Calculated properties

DFT (PBEsol) predicts that a (100) surface slab of TiGa3 (roughly 8 Å in thickness, outermost Ga sites occupied by Al) has a mean distance to the nearest neighbour of 2.672 Å, a height between the outermost atoms of 5.856 Å and a distance from a replaced site to the nearest atom of the rest of the film of 2.692 Å. DFT (PBEsol) predicts that a (100)-oriented KLiZnS2 surface in I-4m2 (t_film = 5.9 Å) has a mean distance to the nearest neighbour of 2.439 Å, a distance between the film's outermost nuclei of 4.540 Å and a shortest distance between two atoms of 2.206 Å. DFT (PBEsol) gives a (101)-oriented Bi2O2Se surface in I4/mmm (t_film = 11.1 Å) a mean distance to the nearest neighbour of 2.354 Å, a distance between the film's outermost nuclei of 9.615 Å and a shortest distance between two atoms of 2.158 Å. DFT-LDA gives a (101) surface slab of NiCu (roughly 8 Å in thickness, a {111} face of the cubic parent, outermost copper substituted with ruthenium) a mean distance to the nearest neighbour of 2.433 Å, a height between the outermost atoms of 6.892 Å and a distance from a replaced site to the nearest atom of the rest of the film of 2.450 Å. DFT (PBE) predicts that a (100)-oriented TiTaSi2 surface in Immm (t_film = 7.1 Å) has a mean distance to the nearest neighbour of 2.570 Å, a distance between the film's outermost nuclei of 5.435 Å and a shortest distance between two atoms of 2.532 Å. DFT (PBEsol) gives a (11-20)-oriented FeCoSi4 surface in R-3m (t_film = 3.8 Å) (remark: doubtful) a mean distance to the nearest neighbour of 2.270 Å, a distance between the film's outermost nuclei of 2.073 Å and a shortest distance between two atoms of 2.264 Å. DFT (PBE) gives a (100)-oriented Mg6SiGe2 surface in Immm (t_film = 4.5 Å) a mean distance to the nearest neighbour of 2.701 Å, a distance between the film's outermost nuclei of 2.307 Å and a shortest distance between two atoms of 2.687 Å. DFT (PBEsol) gives the (100) surface of Pd2GeSi in Pmn21 (3.4 Å film) a mean distance to the nearest neighbour of 2.329 Å, a distance between the film's outermost nuclei of 2.406 Å and a shortest distance between two atoms of 2.271 Å. DFT (PBE) predicts that a (001)-oriented NbW2Si6 surface in C2/m (t_film = 13.5 Å) has a mean distance to the nearest neighbour of 2.566 Å, a distance between the film's outermost nuclei of 12.71 Å and a shortest distance between two atoms of 2.463 Å. DFT-LDA predicts that the (11-20) surface of MgCdZn3S5 in R3m (7.7 Å film) has a mean distance to the nearest neighbour of 2.280 Å, a distance between the film's outermost nuclei of 6.626 Å and a shortest distance between two atoms of 2.214 Å. PBE+D3(BJ) gives a sheet of TlGaS2 in P3m1 (4 layers) a mean distance to the nearest neighbour of 2.483 Å, a height between the outermost atoms of 28.68 Å and a mean spacing of the layers of 7.887 Å. DFT (PBEsol) gives a (11-20)-oriented AuCd surface in R-3m (t_film = 6.0 Å) a mean distance to the nearest neighbour of 2.736 Å, a distance between the film's outermost nuclei of 4.798 Å and a shortest distance between two atoms of 2.706 Å. DFT (PBEsol) gives a (10-10)-oriented Ti2InN3 surface in P-3m1 (t_film = 5.3 Å) a mean distance to the nearest neighbour of 1.875 Å, a distance between the film's outermost nuclei of 5.402 Å and a shortest distance between two atoms of 1.789 Å. DFT (PBEsol) gives a (110) film of WO2 (about 10 Å thick, with S for the outermost O) a mean distance to the nearest neighbour of 2.002 Å, a height between the outermost atoms of 11.18 Å and a distance from a replaced site to the nearest atom of the rest of the film of 2.410 Å. PBE+D3(BJ) predicts that a freestanding sheet of Bi4AsTe4Cl in C2/m (layer count 2) has a mean distance to the nearest neighbour of 3.026 Å, a height between the outermost atoms of 17.15 Å and a mean spacing of the layers of 9.875 Å. PBE+D3(BJ) predicts that a sheet of 2H-TaS2 in P63/mmc (3 layers) has a mean distance to the nearest neighbour of 2.468 Å, a height between the outermost atoms of 15.19 Å and a mean spacing of the layers of 6.026 Å.